Computed values

orthorhombic LiRb2Sb (Cmcm) | hybrid DFT (HSE06) | computed minimum direct energy gap 1.56 eV
Ruddlesden-Popper HfSr2O4 (I4/mmm) | hybrid DFT (HSE06) | computed energy gap 5.28 eV